Crystal; Space group; observed; Method; Remark; Result
C7Sc4; P21/c; -; DFT-r2SCAN; -; "scandium 3d density of states at the Fermi energy per eV per scandium atom 0.039; carbon 2p density of states at the Fermi energy per eV per carbon atom 0.023"
Al3Au8La3; C2/m; -; DFT-r2SCAN; -; "n(Al 3p) per atom summed over filled states 2.4; band center ε_3p − EF of occupied Al states -3.30 eV"
NiO8Te3Zn; C2; -; r2SCAN+U; -; CBM effective mass 3.10 m₀
Ag2F6HgLi2; C2/m; -; DFT-r2SCAN; -; formation energy per atom -1.9 eV per atom
Er2YbS4; Pnma; -; DFT-r2SCAN; -; formation energy per atom -2.4 eV per atom
Bi3Ca7N2; Cmmm; -; r2SCAN+rVV10; -; "absorption cross section per particle volume (C_abs/V) for a small sphere immersed in water, 400 to 700 nm 7.2 μm²/μm³; absorption cross section per particle volume (C_abs/V) for a small sphere immersed in water, 700 to 1350 nm 6.4 μm²/μm³"
Ca3La3Pt4; Amm2; -; DFT-r2SCAN; -; "absorption cross section per particle volume (C_abs/V) for a small sphere immersed in water, 400 to 700 nm 21 μm²/μm³; absorption cross section per particle volume (C_abs/V) for a small sphere immersed in water, 700 to 1350 nm 5.9 μm²/μm³"
CaSc2Co9; R-3m; -; DFT-r2SCAN; -; density of electronic states at εF 0.84 per eV per atom
MgVO(AsO4); P212121; -; DFT-r2SCAN; -; "B/G ratio 1.80; speed of sound (longitudinal) 5.43 km/s; sound velocity vT (shear mode) 3.07 km/s; average sound velocity 3.41 km/s; Debye temperature TD 436 K; κ_min 1.2 W m⁻¹ K⁻¹"
Mn3NNb3; I41md; -; DFT-r2SCAN; -; "d(log moment)/d(log volume) 1.54; bulk modulus (K) 156 GPa"
TiNiPt2; I4/mmm; -; DFT-r2SCAN; -; "density of states at the Fermi energy including spin-orbit interaction 0.56 per eV per atom; binding energy per atom relative to free atoms (SOC included) 5.67 eV per atom"
HfNbTe4; P2/m; -; r2SCAN+rVV10; -; Nb-projected spin moment magnitude from a calculation with spin-orbit coupling 0.45 Bohr magnetons
α-quartz-type boron arsenate; -; BAsO4 (I-4): refractive index = 1.681 (at 589 nm, in the basal plane), refractive index = 1.69 (at 589 nm, along c); r2SCAN shifted to the HSE06 gap; -; "ordinary index no at 589 nm (E ⊥ c) 1.73; index of refraction for c-polarized light (589 nm) 1.76"
Sm3Si6N11; P4bm; -; DFT-r2SCAN; 4f levels left out; "calculated volume deformation potential of the minimum direct band gap -2.26 eV; bulk modulus (K) 159 GPa"
Al2HfMn; P4/mmm; -; DFT-r2SCAN; -; "CIELAB lightness 77; a* coordinate in CIELAB color space 0.00; CIELAB yellow-blue coordinate b* 4; chroma (C*ab) 4"
B6ReSc2; Pbam; -; DFT-r2SCAN; -; "n(Sc 3d) per atom summed over filled states 1.8; band center ε_3d − EF of occupied Sc states -2.97 eV; n(Re 5d) per atom summed over filled states 5.8; band center ε_5d − EF of occupied Re states -3.00 eV; n(B 2p) per atom summed over filled states 2.6; band center ε_2p − EF of occupied B states -4.42 eV"
K2Zn(H2P2O7)2·2H2O; P-1; -; r2SCAN shifted to the HSE06 gap; -; "n∞ 1.52; electronic part of the relative permittivity (εel) 2.30; refractive index at 589 nm 1.53; static electronic birefringence 0.046; birefringence Δn at 589 nm 0.047; Abbe number (νd) 86"
CoHfZr; Fmmm; -; DFT-r2SCAN; -; "abs(CQ) for Zr 39.9 MHz; highest-frequency Zr NQR line 10.8 MHz; Co-site Vzz -2.22 ×10²¹ V/m²; (Vxx − Vyy)/Vzz at the Co site 0.24; abs(CQ) for Co 22.5 MHz; highest-frequency Co NQR line 4.80 MHz"
MgNi8Y3; R3m; -; DFT-r2SCAN; -; "elastic tensor component C11 207 GPa; elastic tensor component C12 97.7 GPa; elastic tensor component C13 86.9 GPa; elastic tensor component C33 215 GPa; elastic tensor component C44 47.8 GPa; elastic tensor component C14 -10.9 GPa"
CGe6Nb10; P-31m; -; DFT-r2SCAN; -; "CIELAB lightness 78; a* coordinate in CIELAB color space 3; CIELAB yellow-blue coordinate b* 5; chroma (C*ab) 6"
Ca3LaMn4O12; Pm; -; r2SCAN+U; -; "ρλ along the worst axis 45.1 ×10⁻¹⁶ Ω m²; current spin polarization 100 %"
Fe3Pd2Pt; Cmmm; -; DFT-r2SCAN; -; "n(Fe 3d) per atom summed over filled states 6.5; band center ε_3d − EF of occupied Fe states -3.24 eV; n(Pd 4d) per atom summed over filled states 9.3; band center ε_4d − EF of occupied Pd states -3.53 eV; n(Pt 5d) per atom summed over filled states 9.1; band center ε_5d − EF of occupied Pt states -3.72 eV"
C9H5O5Re; P-1; -; r2SCAN+rVV10; -; "hole effective mass at 11 degrees from the crystallographic a direction 17 m₀; hole mass 6° off [01−1] 38 m₀; hole mass 21° off [011] 46 m₀"
Y3Ni4Sn4; Immm; -; DFT-r2SCAN; -; density of electronic states at εF 0.66 per eV per atom